Relaxed structures from a DFT study of the reaction W(CH3)6* → W(CH3)5* + CH3* on Si-terminated tetragonal WSi2(112) precovered with 7.2 H per nm²

They can include metastable forms and reference structures, such as a clean host or a free molecule. Learned potentials proposed many of the starting structures, and made any amorphous part.

A slab (H9Si60W24), relaxed in rev-vdW-DF2 with the first 48 atoms held:
93
Lattice="12.8777 0 0 -3.2607 9.6582 0 0 0 27.5" pbc="T T F"
Si 3.079 3.092 6
Si 9.518 3.092 6
Si -0.154 6.311 6
Si 6.285 6.311 6
Si 3.051 9.531 6
Si 9.49 9.531 6
Si 5.51 2.3 6.67
Si 11.949 2.3 6.67
Si 2.276 5.519 6.67
Si 8.715 5.519 6.67
Si -0.957 8.739 6.67
Si 5.482 8.739 6.67
W 1.479 1.485 7.322
W 7.918 1.485 7.322
W 4.685 4.705 7.322
W 11.124 4.705 7.322
W 1.451 7.924 7.322
W 7.89 7.924 7.322
Si 3.887 0.671 7.973
Si 10.326 0.671 7.973
Si 0.654 3.89 7.973
Si 7.093 3.89 7.973
Si 3.86 7.109 7.973
Si 10.299 7.109 7.973
Si 3.085 3.098 8.643
Si 9.524 3.098 8.643
Si -0.148 6.317 8.643
Si 6.29 6.317 8.643
Si 3.057 9.537 8.643
Si 9.496 9.537 8.643
W 5.493 2.283 9.294
W 11.932 2.283 9.294
W 2.26 5.503 9.294
W 8.699 5.503 9.294
W -0.973 8.722 9.294
W 5.465 8.722 9.294
Si 1.462 1.468 9.946
Si 7.901 1.468 9.946
Si 4.668 4.688 9.946
Si 11.107 4.688 9.946
Si 1.435 7.907 9.946
Si 7.874 7.907 9.946
Si 3.893 0.676 10.616
Si 10.332 0.676 10.616
Si 0.66 3.896 10.616
Si 7.099 3.896 10.616
Si 3.866 7.115 10.616
Si 10.304 7.115 10.616
W 3.093 3.103 11.27
W 9.513 3.086 11.283
W -0.145 6.314 11.266
W 6.28 6.312 11.287
W 3.07 9.524 11.278
W 9.476 9.539 11.275
Si 5.51 2.302 11.888
Si 11.943 2.29 11.885
Si 2.275 5.518 11.887
Si 8.704 5.516 11.893
Si -0.954 8.732 11.88
Si 5.468 8.743 11.901
Si 11.123 4.689 12.746
Si 1.458 1.463 12.78
Si 7.909 1.453 12.812
Si 4.662 4.673 12.805
Si 1.416 7.898 12.805
Si 7.901 7.904 12.767
W 3.894 0.682 13.126
W 0.668 3.902 13.126
W 10.325 7.127 13.137
W 10.359 0.698 13.245
W 7.115 3.907 13.244
W 3.867 7.123 13.234
Si 3.055 3.037 13.887
Si 9.544 3.074 13.873
Si -0.191 6.264 13.888
Si 6.311 6.26 13.873
Si 3.022 9.496 13.883
Si 9.509 9.483 13.89
Si 5.629 2.184 14.502
Si -0.752 2.279 14.509
Si 8.996 5.417 14.519
Si 2.314 5.476 14.492
Si 5.742 8.549 14.511
Si -0.888 8.757 14.493
H 10.125 0.467 14.966
H 6.988 3.642 14.969
H 3.796 6.869 14.962
H 5.546 2.179 16
H 12.034 2.224 16.013
H 8.863 5.391 16.02
H 2.267 5.452 15.992
H 5.601 8.559 16.003
H -0.927 8.699 16
